{"compound": "Ge3 Hg3 O17 Si5", "space_group": "#5", "method": "r²SCAN", "heat of formation [eV atom⁻¹]": -2.2}
{"compound": "CsKO", "space_group": "P4/nmm", "method": "r²SCAN", "heat of formation [eV atom⁻¹]": -1.1}
{"compound": "As1 Ca2", "space_group": "#139", "method": "r²SCAN+rVV10", "heat of formation [eV atom⁻¹]": -1.1}
{"compound": "BiRhSe", "space_group": "P213", "method": "r²SCAN+rVV10", "heat of formation [eV atom⁻¹]": -0.5}
{"compound": "Ag1 F6 V1", "space_group": "#148", "method": "r²SCAN+rVV10", "heat of formation [eV atom⁻¹]": -2.6}
{"compound": "As4 Os1 Pd1", "space_group": "#43", "method": "PBEsol", "heat of formation [eV atom⁻¹]": -0.3}
{"compound": "CoSi", "space_group": "P-62m", "method": "r²SCAN", "heat of formation [eV atom⁻¹]": -0.3, "measured": "CoSi (P213): formation enthalpy = -100 kJ/mol, or -0.52 eV/atom (298 K)"}
{"compound": "Ir5 Pt1 Sn1 Ti1", "space_group": "#123", "method": "r²SCAN", "heat of formation [eV atom⁻¹]": -0.5}
{"compound": "Bi2 Ca1 O9 Sb2", "space_group": "#42", "method": "r²SCAN", "heat of formation [eV atom⁻¹]": -1.7}
{"compound": "CuAlCl4", "space_group": "P-42c", "method": "r²SCAN+rVV10", "heat of formation [eV atom⁻¹]": -1.4}
{"compound": "Yb4As2O", "space_group": "I4/mmm", "method": "r²SCAN", "heat of formation [eV atom⁻¹]": -1.9}
{"compound": "Be1 H1 N1", "space_group": "#129", "method": "optB86b-vdW", "heat of formation [eV atom⁻¹]": -0.9}
{"compound": "TlAg4Te3", "space_group": "P4/mmm", "method": "r²SCAN", "heat of formation [eV atom⁻¹]": -0.1}
{"compound": "P2 Si2 Ta1", "space_group": "#160", "method": "r²SCAN", "heat of formation [eV atom⁻¹]": -0.3}
{"compound": "cubic Sr2MgWO6", "method": "r²SCAN+rVV10", "heat of formation [eV atom⁻¹]": -3.1}
{"compound": "Au2 Ca3 P4 Zn2", "space_group": "#164", "method": "r²SCAN+rVV10", "heat of formation [eV atom⁻¹]": -0.9}